Calculated properties

Crystal  Case  Functional  Remark  Result
Cl-passivated Si(100)-2×1 with each dimer atom bonded to one Cl  reaction Cl* + SiHCl3 → H* + SiCl4, surface cell area 1.18 nm²  ωB97M-V//r²SCAN+rVV10 with a CCSD(T) cluster correction  not checked against measurements  reaction energy (from the separated reactants to the adsorbed products) -0.36 eV; reaction energy (from the separated reactants to the separated products) 0.00 eV; desorption energy of the gaseous product 0.36 eV
cleavage of the bond between Al and the N(CH3)2 ligand in Al(N(CH3)2)Cl* yielding AlCl* and N(CH3)2* on Al-terminated γ-TiAl(110)  -  RPBE//rev-vdW-DF2  this method puts whole depositions too far uphill  reaction energy (each species adsorbed separately) 0.41 eV
RuO(Me-amd)* → Ru(Me-amd)* + O* on Ru(0001)  Me-amd: N,N'-dimethylacetamidinate  RPBE//rev-vdW-DF2  this method puts whole depositions too far uphill  reaction energy (each species adsorbed separately) -0.32 eV
otherwise hydrogen-covered (000-1) face of 4H-SiC with bilayer steps  reaction SiH3* + H* → SiH2* + H2(g) (elimination from an adsorbed fragment; the group's H leaves with the other site's H) at an atom of a step's edge and the lower terrace's nearest (Si-SiH3 and C-H), 2.62 nm² supercell  RPBE//r²SCAN+rVV10  not checked against measurements  reaction energy (to the separated products) 0.73 eV; reaction energy (to the adsorbed products, before desorption) 0.74 eV; desorption energy of the gaseous product -0.01 eV